Simulation summary

[r2SCAN molecular dynamics] tetragonal α-cristobalite SiO2(101) with single silanols (4.9 per square nanometre) and 4.9 added HCl per square nanometre, one impact of a neutral 25 eV Ar atom, incident along the normal, aimed at a point 0.1 Å from the highest Si atom, on a line that passes 1.42 Å from Cl 2.3 Å above the top and 0.07 Å from H 0.8 Å above the top, slab at 0 K, depths below the host's highest atom, negative above it (remark: the total energy wasn't well conserved; one trajectory, not a mean): kinetic energy of the substrate at t = 33.9 fs = 7.10 eV, kinetic energy of the substrate at t = 41.4 fs = 8.22 eV, kinetic energy of the substrate at t = 87.5 fs = 8.84 eV, kinetic energy of the substrate at t = 161.7 fs = 10.71 eV, kinetic energy of the substrate at t = 304.7 fs = 5.36 eV, kinetic energy of the substrate at t = 443.7 fs = 5.17 eV
[r2SCAN molecular dynamics] Si(100)-(2×1), with one H on each dimer atom, one impact of a neutral 5 eV H atom, incident along the normal, on a line that passes 1.92 Å from Si 1.2 Å below the top and 0.14 Å from Si 2.5 Å below the top, slab at 0 K, depths below the host's highest atom, negative above it (remark: one trajectory, not a mean): kinetic energy of the substrate at t = 12.9 fs = 0.13 eV, kinetic energy of the substrate at t = 13.2 fs = 0.23 eV, kinetic energy of the substrate at t = 18 fs = 0.69 eV, kinetic energy of the substrate at t = 24.4 fs = 0.47 eV, kinetic energy of the substrate at t = 31.1 fs = 0.25 eV, kinetic energy of the substrate at t = 35.6 fs = 0.26 eV
[r2SCAN molecular dynamics] rearranged configuration of F- and NH-bearing amorphous Si3N4, one impact of a neutral 25 eV Ne atom, incident along the normal, aimed at a point 0.1 Å from the highest Si atom, on a line that passes 0.69 Å from F 0.6 Å above the top and 0.10 Å from Si 0.8 Å below the top, slab at 0 K, depths below the host's highest atom, negative above it (remark: one trajectory, not a mean; a learned potential made the glass): kinetic energy of the substrate at t = 31.6 fs = 9.26 eV, kinetic energy of the substrate at t = 40.6 fs = 10.80 eV, kinetic energy of the substrate at t = 49.6 fs = 9.30 eV, kinetic energy of the substrate at t = 64.6 fs = 9.43 eV, kinetic energy of the substrate at t = 87.1 fs = 6.54 eV, kinetic energy of the substrate at t = 127.6 fs = 10.13 eV